DFT results

PET-OMat-S (machine-learned potential) run on ScVIr₆ (space group P4/mmm, #123) finished: B_0 = 264 GPa
r2SCAN meta-GGA run on La4RhLi3 (space group Pmm2), on the lattice of La4RhCu3 finished: B_0 = 38 GPa
r2SCAN meta-GGA run on Cd₂HgO₃ (space group Imm2, #44) finished: B_0 = 103 GPa
HSE06 hybrid DFT run on NbAgCu₄ (space group F4̄3m, #216) finished: B_0 = 149 GPa